Simulation summary

HSEsol run on Ag2HgSnS4 (I-42m) finished: calculated smallest direct gap = 0.855 eV [measured: Ag2HgSnS4 (wurtzite-stannite, Pmn21): band gap 1.32 eV]